Calculated properties

| Crystal | Space group | Case | Method | Remark | Result |
|---|---|---|---|---|---|
| Hf₀.₂₅Zr₀.₇₅O₂ + 6.25 at.% Ga (cation basis), orthorhombic Pbca, antipolar, with 1.56% of O sites empty to balance the dopant charge | - | relaxed lattice parameters and positions (zero stress), one Zr₂₃Hf₇Ga₂O₆₃ SQS, no configurational averaging | HSE06 on r2SCAN+rVV10 geometries | not checked against measurements | computed E_gap (counting any defect levels) 5.24 eV |
| perovskite LaLuO3 | - | (111) film at +2% biaxial strain, space group P21/c, pseudocubic axes a ≤ b ≤ c, single domain at 0 K and fixed strain | PBEsol | not checked against measurements | effective dielectric constant perpendicular to the film plane over a ±1 MV/cm field range 33.0; electric-field-induced polarisation normal to the film plane at 1 MV/cm 2.84 μC cm⁻²; energy density ∫E dP on charging to 1 MV/cm along the surface normal 1.42 J/cm³ |
| hydroxylated α-cristobalite SiO₂(101) (single silanols, 4.9 OH/nm²) | - | band of the umbrella of CH3 bonded to Si (3 modes per cell) at the reacting site before the step O-SiMe3* + InMe3 → O-InMe2* + SiMe4 (earlier: SiMe3(NMe2) binds at O-H and loses NMe2 as HNMe2), cell covering 1.6 square nanometres | PBEsol | such values missed their lab check in r2SCAN+rVV10 | intensity-weighted mean harmonic frequency 1216 cm^-1 |
| the reaction HCOOH* → COOH* + H* on Ru(0001) precovered with 5.9 CH3 per nm² | - | 1.02 nm² cell | optB88-vdW//rev-vdW-DF2 | not checked against measurements | reaction energy with each species adsorbed separately -0.80 eV |
| amorphous In-Ga-Zn-O (In:Ga:Zn = 3:2:1) | - | O atom (neighbours Ga at 1.85 Å (which has 3 O), Ga at 1.92 Å (4 O), Zn at 2.48 Å (5 O), In at 2.49 Å (6 O); 2.53 Å from the defect) at an O vacancy with one H 3.4 Å away (charge 0; as H on metal; the missing O was bonded to 2 In and 2 Ga; the metals nearest to the vacant site are Ga at 1.9 Å, In at 2.0 Å, Zn at 2.2 Å, Ga at 2.9 Å and Zn at 3.7 Å) | LAK on r2SCAN geometries | a learned potential made the glass; this form is never the stable one in HSE06 | s-orbital spin population in the atom's PAW sphere 0.006 electrons; l = 1 projected spin population in the atom's PAW augmentation sphere 0.063 electrons |
| IGZO | P2/m | vanadium at the Ga position, Ga and Zn ordered in rows, charge 0, spin 1, about Cs symmetry, nucleus: O with 1 V at 1.89 Å, 2 Zn at 1.98 Å and 1 Ga at 2.15 Å, 1.89 Å from the atom with the most spin | r2SCAN on HSE06 geometries | - | oxygen-17 quadrupole coupling constant (QCC) 2.25 MHz; atomic spin population (Voronoi partitioning) 0.012 electrons |
| one Pd atom adsorbed on O-covered TiN(111) (1 ML O at the positions of the next N plane) | - | - | r2SCAN+rVV10 | an idealized termination | distance to the closest O atom at the transition state for the easiest surface hop 2.21 Å; h_TS of the easiest hop (zero at the clean surface's outermost atom) 1.30 Å; Bader charge in the transition state (TS) of the easiest hop 0.34 e; absolute value of the Hirshfeld-projected spin moment on the adatom, easiest-hop TS 0.00 μB |
| HfO₂/SiO₂ on strained Si₀.₇₅Ge₀.₂₅(001) lattice-matched in plane to Si | - | Si atom (bonded to 1 O at 1.61 Å, 1 Br at 2.23 Å and 2 Ge at 2.36 to 2.37 Å; bonded to the added Br; 0.4 Å into the Si0.75Ge0.25 from the Si0.75Ge0.25/SiO2 interface at the channel's lower face) at a Si dangling bond (backed by two Ge and one O) with added Br (charge 0; 0.6 Å into the amorphous SiO2 from the Si0.75Ge0.25/SiO2 interface at the channel's lower face) in a stack | r2SCAN ΔSCF on HSE06 geometries | atoms' shifts narrowly missed their lab check; one small model of the interface; the alloy is an ordered stand-in; the frozen core made Si's shifts 12% too large in test molecules | defect-induced shift in the Si 2p binding energy of the same atom 0.61 eV |
| amorphous indium gallium oxide with an atomic In:Ga ratio of 3:1 | - | O atom (bonded to 4 In; 3.15 Å from the defect) at an O vacancy (charge +2; the missing O was bonded to 3 In; nearest metals In at 2.4 Å, In at 2.6 Å, In at 2.8 Å, In at 2.8 Å and Ga at 2.9 Å) | r²SCAN | not checked against measurements; a learned potential made the glass; without the cell's charged background, about 0.2 eV higher per unit of positive charge; with the core hole its sign may differ | O 1s BE shift (initial state only) vs. mean O BE of the defect-free film 0.28 eV; O 1s binding energy shift without final-state effects, relative to the same atom in the absence of the defect 0.22 eV |
| Ti2N | P42/mnm | He migration by the interstitial mechanism | RPBE on rescaled r2SCAN geometries | not checked against measurements; in at least one functional the barrier is too small to resolve | E_m along [001] (no ZPE) 0.02 eV; diffusion barrier along [001] with r2SCAN zero-point correction 0.02 eV |
| SiO₂ on Si(001) under 1.5% biaxial tensile strain | - | Si atom (bonded to 1 O at 1.66 Å and 3 Si at 2.34 to 2.39 Å; 2.4 Å from the defect's centre; 3.5 Å into the Si from the interface) at a Si vacancy (charge +2; 2.1 Å into the Si from the interface) in a stack | HSE06 ΔSCF | atoms' shifts narrowly missed their lab check; one small model of the interface; atoms move off their sites; the frozen core made Si's shifts 12% too large in test molecules | Si 2p core-level shift relative to the mean binding energy inside defect-free Si 1.73 eV |
| bare (110) face of RuAl | - | F atom (bonded to Al of the surface; one of 2 alike) of reacted ClF3 (split into Cl (on Al and Ru), F (on Al and Ru) and 2 × F (on Al)), surface coverage 1.00 nm⁻² | PBEsol ΔSCF on r2SCAN+rVV10 geometries | not checked against measurements; other products may be lower | ΔE_B(F 1s) + Φ(adsorbate-free surface), relative to the average over 3 F bonded to Cl in gaseous ClF₃ -4.22 eV |
| (001)-oriented Si with an otherwise Cl-saturated 2×1 surface reconstruction | - | reaction GeH3SiH3(g) → GeH3* + SiH3* (dissociative adsorption) at the two atoms of one dimer (bare Si and bare Si), calculated in a cell of 2.36 square nanometers | HSE06-D3(BJ)//r2SCAN+rVV10 | not checked against measurements | E_ads before reaction (negative = bound) -0.94 eV; energy change on forming the product from the separated reactants -2.85 eV |
| SiO2 on Si0.75Ge0.25(001) strained to Si | - | Si atom (bonded to 4 Si at 2.34 to 2.62 Å; 2.1 Å from the defect's centre; 3.4 Å into the Si0.75Ge0.25 from the interface) at a Ge vacancy (charge -1; spin moment 1 μB; 2.1 Å into the Si0.75Ge0.25 from the interface) in a stack | PBEsol ΔSCF on HSE06 geometries | atoms' shifts narrowly missed their lab check; one small model of the interface; the alloy is an ordered stand-in; the frozen core made Si's shifts 12% too large in test molecules | Si 2p core-level shift in the initial-state approximation, with respect to the same atom in the absence of the defect -0.70 eV; ΔE_B^final(Si 2p), screening term only, vs. the same atom without the defect -0.07 eV |
| sapphire (alumina) | - | Ir at the Al position (Ir_Al), charge -2, spin 1, about C3 symmetry, nucleus: Ir with 6 O at 2.13 to 2.32 Å, part of the defect and with the most spin | r2SCAN on HSE06 geometries | this charge is never the stable one | atomic spin population (Voronoi partitioning) 1.515 electrons |
| amorphous indium zinc oxide with an atomic In:Zn ratio of 1:3 | - | O atom (bonded to 4 Zn; 2.65 Å from the defect) at an O vacancy with one H 3.9 Å away (charge -1; as H on metal; the missing O was bonded to 1 In and 3 Zn; the metals nearest to the vacant site are Zn at 1.5 Å, Zn at 1.7 Å, Zn at 1.8 Å, Zn at 2.6 Å and Zn at 2.9 Å) | HSE06 on r2SCAN geometries | such values missed their lab check; a learned potential made the glass; metals trap two of the electrons, and in HSE06 such forms are almost never as stable as charge +1 | ¹⁷O quadrupolar coupling constant C_Q 4.15 MHz |
| bare (100)-oriented germanium surface with asymmetric dimers in a primitive (2×2) pattern | - | Sn atom (in C6H18N3Sn; bonded to 3 N) of reacted Sn(NMe2)4 (split into C6H18N3Sn (on Ge) and C2H6N (on Ge)), surface coverage 0.78 nm⁻² | r2SCAN on r2SCAN+rVV10 geometries | other products may be lower | net Bader charge of the tin atom in the ground state 1.19 e; Sn Bader charge (core-hole state, incl. hole charge) 1.50 e; increase in the adsorbate's Bader electron population with the core hole (an overestimate of the charge transfer) 0.29 |
| a single H adatom on bare InP(110) | - | - | HSE06//r2SCAN+rVV10 | the same calculation in r2SCAN+rVV10 missed its lab check on barriers | lowest hopping diffusion barrier 1.353 eV; activation energy for surface diffusion by hopping, second-lowest-barrier direction 1.608 eV |
| reaction Co(Me-amd)2* → Co(Me-amd)* + Me-amd* on Co/Si-terminated CoSi(100) precovered with 2.6 N(CH3)2 per nm² | - | 1.56 nm² cell, Me-amd: N,N'-dimethylacetamidinate | harmonic transition-state theory on optB88-vdW//rev-vdW-DF2 | the same calculation in rev-vdW-DF2 missed its lab check on clean surfaces' barriers; a lower path may have been missed; DFT didn't follow the whole path; may be too fast, as any rise to the separated fragments isn't counted | log10(k_1/s⁻¹), forward step, T = 200 °C 11.5; log10(k_1/s⁻¹), forward step, T = 300 °C 12.0; log10(k_1/s⁻¹), forward step, T = 400 °C 12.3; log10 of the unblocked reaction probability per gas-surface encounter at 300 °C (no blocking by the layer) 0.0 |
| a free-standing (101) film of 8 cation layers cut from polar orthorhombic (Pca21) HfO2 | - | polar axis c, at -1.5% biaxial strain, bare | LDA on r2SCAN+rVV10 geometries | not checked against measurements; includes the effect of the field from its faces' net charge; it may have no barrier to the lower form; only metastable | slab excess energy over the equally strained bulk, divided by the combined area of both faces 2.285 J/m2; energy above the unstrained bulk P21/c phase 679.2 meV per cation |
| interstitial H near the interface of orthorhombic HfO2(100) on amorphous SiO2 | - | 2.8 Å into the amorphous SiO2 from interface 2, bonded to 1 O at charge +1, bonded to 1 Hf + 1 Si at charge -1 | HSE06 | one site in one model; its depth differs with its charge | integrated spin density in charge state +1 0.00 μB; distance from the H atom to its nearest bonded neighbor, O, in the +1 charge state 0.964 Å; IAO atomic charge of H for the defect in charge state +1 0.43 e |
| H/Si₀.₅Ge₀.₅(100)-(2×1) at a coverage of one H on each dimer atom | - | etch step (*Si)Ge(OH)3 + H2O(g) → *SiH + Ge(OH)4(g) (H2O breaking the last Ge-Si back bond; once the site has reacted with 2 H2O), Ge site, reactant r(Ge-O) = 1.78, 1.79, 1.80 Å and r(Ge-Si) = 2.39 Å, rupture of the 2.39 Å bond, A_cell = 1.22 nm² | transition-state theory on r2SCAN+rVV10 | this method missed its lab check on barriers; a lower path may exist; one random arrangement of the alloy | log10 reaction rate (s⁻¹ per free site, from gas, 1 Torr, 25 °C) -23.2; log10 reaction rate (s⁻¹ per free site, from gas, 1 Torr, 250 °C) -12.5; log10 reaction rate (s⁻¹ per free site, from gas, 1 Torr, 600 °C) -6.7; decadic logarithm of the barrier-crossing rate constant in s⁻¹ from the adsorbed state at 25 °C -20.6; decadic logarithm of the barrier-crossing rate constant in s⁻¹ from the adsorbed state at 250 °C -6.8; decadic logarithm of the barrier-crossing rate constant in s⁻¹ from the adsorbed state at 600 °C 0.5 |
| amorphous indium zinc oxide with an atomic In:Zn ratio of 2:1 | - | H atom (neighbours Zn at 1.74 Å (which has 3 O), In at 1.90 Å (5 O); nearest O at 2.46 and 2.48 Å) at an O vacancy with one H 3.8 Å away (charge -1; as H on metal; the missing O was bonded to 3 In and 1 Zn; the metals nearest to the vacant site are Zn at 1.8 Å, In at 1.8 Å, In at 2.2 Å, Zn at 2.9 Å and In at 3.2 Å) | LAK on r2SCAN geometries | such values missed their lab check, which had only other elements; a learned potential made the glass; it may ionize in a larger cell; metals trap two of the electrons, and in HSE06 such forms are almost never as stable as charge +1 | C_Q(²H) 0.054 MHz; quadrupole asymmetry parameter η 0.39 |
| aluminum and chlorine co-doped monoclinic ZrO₂ (P21/c) with cation-site and anion-site dopant fractions of 3.12% and 1.56% respectively | - | relaxed lattice parameters and positions (zero stress), one Zr₃₁AlO₆₃Cl SQS, no configurational averaging | HSE06 | not checked against measurements | minimum pseudocubic lattice parameter 5.156 Å; pseudocubic lattice parameter b_pc, with a_pc ≤ b_pc ≤ c_pc 5.181 Å; maximum pseudocubic lattice parameter 5.354 Å |
| Zn on W's site in amorphous W4N | - | mean over sites | r²SCAN | a learned potential made the glass | Bader charge of Zn -0.04 e; QTAIM atomic volume of Zn 12.7 Å^3; Zn magnetic moment 0 μB; nearest-neighbour distance from Zn 2.40 Å |
| Mo(N(CH₃)₂)4 + CH₃ → Mo(CH₃NCH₂)(N(CH₃)₂)3 + CH₄ (gas-phase abstraction) | - | - | ωB97M-V//ωB97X-D3(BJ) | - | Eckart tunnelling factor κ at 100 °C for the highest TS 2.4; Eckart tunnelling factor κ at 200 °C for the highest TS 1.7; Eckart tunnelling factor κ at 300 °C for the highest TS 1.5; Eckart tunnelling factor κ at 400 °C for the highest TS 1.3 |
| zincite (zinc oxide) | - | F–Ag complex (F_O–Ag_Zn), charge 0, atom: O with 3 Zn at 1.91 to 1.93 Å and 1 Ag at 2.23 Å, 2.2 Å from the defect | PBEsol ΔSCF on r2SCAN geometries | such values missed their lab check | O 1s core-level shift relative to the perfect crystal -0.55 eV |
| Cu on In's site near the interface of amorphous HfO2 on amorphous In3GaZn2O8 | - | 0.6 Å into the amorphous In3GaZn2O8 from interface 2, at a site bonded to 6 O | HISS | one site in one model; one charge is only metastable; the glass itself may hold the carrier | (-1/-2) charge transition level above the VBM of amorphous In₃GaZn₂O₈ 4.04 eV |
| AlCpI adsorbed on Al/Cu-terminated θ-CuAl2(101) | - | - | RPBE//rev-vdW-DF2 | the same calculation in rev-vdW-DF2 missed its lab check; some starts fell apart, so it may be short-lived | formation energy referenced to solid Al and gas-phase CH₄, HI and H₂ 5.39 eV |
| wurtzite gallium nitride | - | Fe–Cd complex (Fe_Ga–Cd_Ga), charge 0, spin 2, about C1 symmetry, nucleus: Ga with 4 N at 1.93 to 1.99 Å, 3.17 Å from the atom with the most spin | r2SCAN on HSE06 geometries | - | ⁶⁹Ga nuclear quadrupole coupling eQV_zz/h 13.2 MHz; atomic spin population (Voronoi partitioning) 0.006 electrons |
| solid Sc(C11H20NO2)3 (C11H20NO2 has SMILES COCCN=C(C)C=C([O-])C(C)(C)C) | - | molecular crystal, space group P-1, 2 formula units per primitive cell, hypothetical packing copied from the Er analogue | r2SCAN-D4//rev-vdW-DF2 | the same calculation in rev-vdW-DF2 missed its lab check on differences between like compounds | energy of sublimation in the static-lattice approximation 156.6 kJ/mol; ΔH_sub(298 K) estimated as ΔE_static − 2RT 151.6 kJ/mol; change in D4 dispersion energy on sublimation (static, gas minus crystal) 121.5 kJ/mol |
| single Mg_Si defect 5.3 Å beneath the Si-terminated ZrSi₂(021) surface | - | in the c < a < b setting | rev-vdW-DF2 | this method missed its lab check on pure metals | substitution energy of Mg for Si relative to bulk Mg and bulk Si 1.22 eV |